First-principles data

[r2SCAN+rVV10] Si(001)-(2×1) slab with the remaining surface sites passivated by hydrogen, gain peak (mostly the symmetric stretch of H bonded to B and Si) in the infrared difference spectrum (after less before, reacting groups only, field normal to the surface, 20 cm-1 line width) of the step B2H6(g) → BH3* + BH3(g) (at the two atoms of one dimer (bare Si and bare Ge)), 2.4 nm² cell (remark: the product may have lower forms): harmonic wavenumber = 1719 cm-1
[HSE06 at r2SCAN's lattice] low quartz (SiO2), carbon substitutional on silicon next to a hafnium substitutional on silicon (C_Si–Hf_Si), charge 0, C1 symmetry, local vibrational mode: the highest of 5, in a phonon gap (remark: its lab check passed, but had no case like this; the structure may be metastable in r2SCAN): harmonic wavenumber = 1063 cm-1